Calculated properties

[rev-vdW-DF2] CNH* → CN* + H* on Si-terminated TiSi(210) (b < c < a) (remark: not checked against measurements): reaction energy (each species adsorbed separately) = -0.05 eV
[r2SCAN+rVV10] bare W(110), reaction Mo(NMe2)4 → Mo(NMe2)3* + NMe2* (Mo(NMe2)4 = tetrakis(dimethylamido)molybdenum) at a full inhibitor layer of acetic acid (bound by AcOH → C2H3O2* + ½ H2; 7.4 per nm²), less one molecule per cell,, 1.48 nm² cell (remark: not checked against measurements; from a constrained structure, not a true saddle; the inhibitors move aside, over an unknown barrier): transition-state energy (relative to the separated reactants) = 3.70 eV, activation barrier (from the adsorbed state) = 4.16 eV, shift of the transition-state energy by the inhibitor (inhibited less uninhibited surface, each at its best site) = 8.51 eV
[one-shot HSE06 on r2SCAN+rVV10 orbitals and geometries] substrate-free SnO2 film (tetragonal rutile, P42/mnm) with (110) orientation and 8 layers of cations, bare (remark: not checked against measurements; a one-shot gap may be too wide; the k-mesh can miss a band edge): electron affinity (mean of both faces) = 6.26 eV, calculated band gap (counting any surface states) = 2.36 eV
[r2SCAN+rVV10] lanthanum- and germanium-doped Pca2_1 ZrO2 with the two dopants on 6.25% and 3.12% of the cation sites respectively and 1.56% of the O sites vacant for charge compensation, stress-free, one quasi-random Zr29La2GeO63 cell: effective coordination number of O = 3.2, mean bond length of O = 2.126 Å
[ωB97M-V//ωB97X-D3(BJ)] gas-phase oxygen transfer Ir(MeCp) + N2O → IrO(MeCp) + N2 (remark: this method missed its lab check on transition metals' reaction enthalpies; strong spin-orbit coupling is left out): reaction enthalpy at 298 K = -479.8 kJ/mol, Gibbs energy of reaction at 100 °C and 1 bar = -470.6 kJ/mol, Gibbs energy of reaction at 200 °C and 1 bar = -468.2 kJ/mol, Gibbs energy of reaction at 300 °C and 1 bar = -465.8 kJ/mol, Gibbs energy of reaction at 400 °C and 1 bar = -463.3 kJ/mol
[RPBE//rev-vdW-DF2] reaction Rh(MeCp)(chd)* + O* → Rh(cyclo[C(CH2)CHCHCHCH])(chd)* + OH* on Rh(111), chd: 1,3-cyclohexadiene: activation barrier from the separately adsorbed reactants = 1.27 eV
[r²SCAN] Nb [Im-3m], freestanding NW (wire axis ∥ [100], D = 0.65 nm), 6 atoms per repeat (remark: this method missed its lab check on elements' work functions; magnetic here, unlike the bulk, perhaps spuriously): work function = 3.51 eV
[PBEsol on HSE06 geometries] theta-Al2O3 [C2/m], N on O's site, charge +2, spin 1/2, on the O site with 3 Al at a mean 1.83 Å, about C1 symmetry, nucleus: Al with 3 O at 1.72 to 1.75 Å and 1 N at 1.91 Å, 1.91 Å from the atom with the most spin: quadrupole coupling eQVzz/h of ²⁷Al = 8.76 MHz, net spin on the atom (in its Voronoi cell) = 0.004 electrons